DFT (r2SCAN) gives the (10-10) surface of Ti6GeSi2 (P-62m) (5.9 Å film) a mean NN distance of 2.589 Å, a separation of the film's two opposite outermost atomic planes of 4.392 Å and a minimum atomic pair distance r_min of 2.564 Å. DFT (r2SCAN) gives the (100) surface of tetragonal F6HgNaRb2 (I4/m) (film thickness 12.3 Å) a mean NN distance of 2.257 Å, a separation of the film's two opposite outermost atomic planes of 11.58 Å and a minimum atomic pair distance r_min of 2.040 Å. DFT (r2SCAN) predicts that the (0001) surface of rhombohedral HgPb2Sr4 (R-3m) (film thickness 9.2 Å) has a mean NN distance of 3.437 Å, a separation of the film's two opposite outermost atomic planes of 6.808 Å and a minimum atomic pair distance r_min of 3.404 Å. DFT (r2SCAN) gives the (110) surface of tetragonal PtTi (P4/mmm) (film thickness 5.9 Å) a mean NN distance of 2.742 Å, a separation of the film's two opposite outermost atomic planes of 4.166 Å and a minimum atomic pair distance r_min of 2.715 Å. hybrid DFT (HSE06) gives the (010) surface of monoclinic Li3TaO4 (trilithium tantalate) (C2/m) (film thickness 4.6 Å) a mean NN distance of 1.866 Å, a separation of the film's two opposite outermost atomic planes of 4.529 Å and a minimum atomic pair distance r_min of 1.778 Å. DFT (r2SCAN) gives the (010) surface of monoclinic BiFeO6Pb2 (C2/m) (film thickness 11.3 Å) (remark: not the ground state) a mean NN distance of 1.999 Å, a separation of the film's two opposite outermost atomic planes of 10.86 Å and a minimum atomic pair distance r_min of 1.658 Å. DFT (r2SCAN) predicts that the (110) surface of tetragonal ordered Hf1.5Ti0.5Pd (P4mm) (film thickness 6.8 Å) has a mean NN distance of 2.715 Å, a separation of the film's two opposite outermost atomic planes of 4.642 Å and a minimum atomic pair distance r_min of 2.566 Å. DFT (r2SCAN) predicts that the (11-20) surface of Zr2Pd3NiAl2 (P3m1) (8.4 Å film) has a mean NN distance of 2.539 Å, a separation of the film's two opposite outermost atomic planes of 6.366 Å and a minimum atomic pair distance r_min of 2.367 Å.